Relaxed structures from a DFT study of a free-standing (001) film of 6 cation layers cut from monoclinic (P21/c) ZrO2; with 1 NH3 taken up on each face per 27 Å² cell

They can include metastable forms, forms that only their symmetry keeps from distorting, and reference structures, such as a clean host or a free molecule. Many lattices were held, and may come from another functional. Learned potentials proposed many of the starting structures, and made any amorphous part.

A film (6 H, 2 N, 24 O and 12 Zr atoms), relaxed in r2SCAN+rVV10:
44
Lattice="5.1297 0 0 0 5.2336 0 0 0 31.6" pbc="T T F"
H 4.41 4.138 6.981
H 3.189 3.171 7.464
N 3.857 3.864 7.786
O 4.591 1.243 8.131
H 0.16 0.541 8.183
O 1.215 4.485 8.764
Zr 2.979 0.153 9.149
Zr 0.127 2.895 9.384
O 1.888 1.845 9.589
O 3.662 3.976 10.479
O 4.135 1.274 10.719
O 0.839 3.458 11.378
Zr 2.585 2.408 11.656
Zr 4.821 5.023 12.086
O 1.451 0.83 12.307
O 3.243 3.876 13.073
O 3.738 1.349 13.308
O 0.421 4.399 14.023
Zr 2.175 0.217 14.281
Zr 4.395 2.834 14.7
O 1.018 1.78 14.948
O 2.824 3.967 15.686
O 3.318 1.263 15.913
O 5.124 3.451 16.651
Zr 1.748 2.397 16.899
Zr 3.966 5.013 17.318
O 0.59 0.833 17.576
O 2.404 3.882 18.291
O 2.898 1.355 18.526
O 4.69 4.402 19.292
Zr 1.32 0.209 19.514
Zr 3.555 2.824 19.943
O 0.172 1.774 20.221
O 2.006 3.958 20.88
O 2.479 1.256 21.12
O 4.253 3.387 22.01
Zr 0.885 2.336 22.215
Zr 3.162 5.079 22.45
O 4.927 0.747 22.835
H 0.852 4.69 23.418
O 1.551 3.989 23.469
N 2.285 1.368 23.813
H 2.954 2.061 24.134
H 1.734 1.095 24.619
